MACE-MPA-0 (machine-learned potential) gives orthorhombic ordered MgMo₀.₇₅W₀.₂₅N₂ [Imm2, No. 44] (under biaxial strain of -2% in the (001) plane) an average volume per atom of 10 Å³ per atom. PBEsol gives trigonal InMnGaCl₆ [P312, No. 149] (treated as non-magnetic) a cell length a of 6.162 Å, a lattice parameter c of 6.716 Å, a ρ of 3.400 g/cc and a mean distance to the closest neighbouring atom of 2.384 Å. HISS gives monoclinic Pd₈Sn₂Bi [C2/m, No. 12] a DOS near EF (about ±0.4 eV) of 0.299 states/eV per atom. r2SCAN gives tetragonal Zn₂TeSO₈ [P4̄m2, No. 115] an electron effective mass m* of 0.54 m0.